Sr2Ir4Ga3Ge (P-4m2)
functional: r2SCAN meta-GGA
formation enthalpy: -0.62 eV/atom

Zr4AlPN2 (P-6m2)
functional: r2SCAN meta-GGA
PDOS(EF) of zirconium 4d orbitals per eV per atom of Zr: 0.44
PDOS(EF) of aluminum 3p orbitals per eV per atom of Al: 0.22
PDOS(EF) of phosphorus 3p orbitals per eV per atom of P: 0.059
PDOS(EF) of nitrogen 2p orbitals per eV per atom of N: 0.053